Computed values

| crystal | theory | remark | reaction energy (each species adsorbed separately) [eV] |
|---|---|---|---|
| elementary step CF2* + * → CF* + F* on Ir(100) | RPBE//rev-vdW-DF2 | not checked against measurements | -0.55 |